{"compound": "free-standing (101)-oriented film of polar orthorhombic HfO2 (Pmn21, 6 cation layers thick)", "system": "indexed to 3.4 Å × 5.1 Å × 3.8 Å, 2 H2O on each surface per 26 Å² of cell area, surfaces labelled according to the as-cut polarization", "method": "r2SCAN on r2SCAN+rVV10 geometries", "remark": "not checked against measurements", "relative energy of the parent bulk polymorph, referenced to bulk monoclinic P21/c [meV per cation]": 125.0}
{"compound": "GaN", "system": "substitutional Si on the N site, neutral charge state, 1 unpaired electron, defect concentration 1 × 10²⁰ cm⁻³", "method": "PBEsol (partly with r2SCAN force constants) + T-matrix and Boltzmann transport", "remark": "the same calculation in r2SCAN missed its lab check; leaves out scattering by the defect's spin or reorientation; the change in the bonds probably reaches beyond the atoms calculated; from a small supercell, whose images affect the defect strongly", "average defect scattering rate of 1 THz phonons from the force-constant difference alone [ns⁻¹]": 0.84, "average defect scattering rate of 1.5 THz phonons from the force-constant difference alone [ns⁻¹]": 5.2, "average defect scattering rate of 2 THz phonons from the force-constant difference alone [ns⁻¹]": 22, "average defect scattering rate of 3 THz phonons from the force-constant difference alone [ns⁻¹]": 130, "average defect scattering rate of 4 THz phonons from the force-constant difference alone [ns⁻¹]": 150, "average defect scattering rate of 6 THz phonons from the force-constant difference alone [ns⁻¹]": 79}
{"compound": "GaAs", "system": "substitutional Si on the As site paired with substitutional Zn on the Ga site, charge -1, spin 1/2, about C3v symmetry, nucleus: Ga with 4 As at 2.45 to 2.46 Å, 6.14 Å from the atom with the most spin, mean of 3 alike", "method": "DFT-HSE06", "remark": "the isotropic part lacks core polarization", "A_iso(⁶⁹Ga) [MHz]": 8.64, "axial hyperfine coupling constant b of ⁶⁹Ga (with A∥ = a + 2b) [MHz]": 2.53}
{"compound": "a-SiO2 surface at a coverage of 4.1 OH/nm²", "system": "band of the symmetric N-C stretch of CH3 bonded to N (one mode per cell) at the reacting site after the step O-H* + O-Hf(C5H5)(NMe2)2* → (O)2Hf(C5H5)(NMe2)* + HNMe2 (earlier: HfCp(NMe2)3 binds at O-H and loses NMe2 as HNMe2), cell area 1.5 nm²", "method": "r2SCAN+rVV10", "remark": "not checked against measurements; one small patch, and a learned potential made the glass; the product may have lower forms", "out-of-plane IR intensity per cell [km/mol]": 23}
{"compound": "amorphous gallium zinc oxide with an atomic Ga:Zn ratio of 1:2", "system": "Zn atom (bonded to 4 O at 1.90 to 2.23 Å), quenched, defect-free, sample ID 6", "method": "r2SCAN with semicore states", "remark": "such values missed their lab check; a learned potential made the glass", "C_Q(⁶⁷Zn) [MHz]": 39.3}
{"compound": "Si(100)-2×1 fully covered by F-Si-Si-F dimers", "system": "one impact of a neutral 25 eV F atom, θi = 0°, b = 1.31 Å from Si at −2.5 Å and 0.63 Å from Si at −3.9 Å relative to the top, T_slab = 0 K, depth positive below the host's top atom and negative above", "method": "r2SCAN molecular dynamics", "remark": "one trajectory, not a mean", "nearest-neighbor distance of the projectile at t = 0.6 fs [Å]": 2.86, "nearest-neighbor distance of the projectile at t = 4.5 fs [Å]": 2.47, "nearest-neighbor distance of the projectile at t = 8.4 fs [Å]": 2.20, "nearest-neighbor distance of the projectile at t = 12.4 fs [Å]": 2.10, "nearest-neighbor distance of the projectile at t = 16.3 fs [Å]": 2.19, "nearest-neighbor distance of the projectile at t = 20.1 fs [Å]": 2.46}
{"compound": "WF6 on zinc-blende ZnS(110) with one H2S per top Zn, two thirds molecular and one third as SH + H", "system": "molecular adsorbate, areal density 0.82 nm⁻²", "method": "r2SCAN+rVV10", "net Bader charge of the adsorbate [e]": -0.05, "vacuum energy level shift on adsorption [eV]": -0.07}
{"compound": "Sb_3 on NH-terminated TiN(111), NH filling every site of the next N layer", "system": "lowest-energy geometry found, no chemical reaction with the support", "method": "RPBE", "remark": "the same calculation in r2SCAN+rVV10 missed its lab check; a lower flat form between the capping groups may have been missed; the intact adatom is only metastable; another search's cluster is lower in this method; an idealized termination", "energy per atom to break the cluster up completely into isolated adatoms on the surface [eV]": 1.59, "detachment energy of one atom to an isolated adatom [eV]": 2.08}
{"compound": "amorphous gallium zinc oxide with an atomic Ga:Zn ratio of 1:5", "system": "Zn atom (bonded to 4 O at 1.94 to 2.04 Å) (the lower in coupling of 2 such), quenched, defect-free, sample ID 6", "method": "LAK on r2SCAN geometries", "remark": "such values missed their lab check; a learned potential made the glass", "C_Q(⁶⁷Zn) [MHz]": -14.2}
{"compound": "Si3H8_ad on the Si termination of tetragonal MoSi2(112) already bearing I adatoms at an areal density of 5.6 nm⁻²", "system": "surface cell area 1.24 nm²", "method": "RPBE//rev-vdW-DF2", "remark": "the same calculation in rev-vdW-DF2 missed its lab check on clean surfaces; the surface itself rearranges; the search may have missed a lower arrangement of the layer", "adsorption energy, with more negative values meaning stronger binding [eV]": 0.45, "change in adsorption energy relative to the clean surface (positive = weaker binding) [eV]": 0.18}
{"compound": "Hf-O bond of Hf(OH)3-OY(OH)2(H2O) (model cluster of doped or mixed HfO2) cleaved in water by HCl", "system": "via initial addition of the incoming ligand to the metal, 1 M etchant as a preformed complex, 3 added explicit waters", "method": "r2SCAN-D4/SMD//B3LYP-D4", "remark": "this method missed its lab check; the change with temperature is unreliable; the metal has fewer neighbors than in many solids, so may react far more easily than its film; the metal may hold too few waters; ωB97M-V's barriers on metals are below measured ones; forms with a further bridge, which can be much lower, were left out", "log10 of the Eyring rate constant per bond (s⁻¹) at 80 °C and 1 M preassociated etchant": 4.4}
{"compound": "isolated slab with 6 metal-atom layers built from bulk P21/c Hf0.5Zr0.5O2 in the (-111) orientation", "system": "Hf and Zr in alternate planes, with 2 H2O taken up on each face, doped with 1 Ge for Hf per 44 Å² cell, dopants in the middle layers", "method": "r2SCAN on r2SCAN+rVV10 geometries", "remark": "not checked against measurements; sensitive to the arrangement of H; its sign can depend on which middle layer the dopants took", "doping-induced shift in the vacuum-level offset (high-E_vac side minus low-E_vac side, as assigned before doping) [eV]": 0.02}